DFT results

- RbAuC2 (space group P42/mmc): HSE06 (remark: doubtful: two programs disagree under PBEsol) mean distance from the Au site to its 2 nearest neighbours 1.973 Å